gas-phase reaction [GaCl2(OAc)]2 → 2 GaCl2(OAc) by a collision-limit estimate on CCSD(T)//PBE0-D3(BJ) (remark: not checked against measurements) → log10(k∞,max/s⁻¹) at 200 °C 9.2, log10(k∞,max/s⁻¹) at 300 °C 11.2, log10(k∞,max/s⁻¹) at 400 °C 12.7
the gas-phase reaction [Al(nPr)3]2 → 2 Al(nPr)3 by a collision-limit estimate on PBE0-D3(BJ) (remark: not checked against measurements) → log10(k∞,max/s⁻¹) at 200 °C 9.4, log10(k∞,max/s⁻¹) at 300 °C 11.2, log10(k∞,max/s⁻¹) at 400 °C 12.4